Simulation summary

monoclinic hafnium oxide (P2_1/c), tin-zirconium pair (Sn_Hf–Zr_Hf), charge 0, atom: O with 1 Sn at 2.05 Å, 1 Zr at 2.07 Å and 1 Hf at 2.13 Å, 2.0 Å from the defect | DFT-r2SCAN | ground-state partial charge on oxygen from Bader analysis: -1.29 e | defect-induced change in the Bader charge on oxygen: 0.00 e
La2O3(0001) (hexagonal phase, clean surface), surface O atom (bonded to 4 La; 1.0 Å below the adsorbate-free surface's top heavy atom) beside reacted SiH2Cl2 (split into ClH2Si (on La and O) and Cl (on La)), coverage 0.83 × 10¹⁴ cm⁻² | r2SCAN on r2SCAN+rVV10 geometries (remark: other products may be lower) | initial-state Bader charge of O (no core hole): -1.35 e